DFT results

Compound	Space group	Functional	Atomic volume [Å³/atom]
La2Pd4In3	Cmce	DFT-r2SCAN	21.7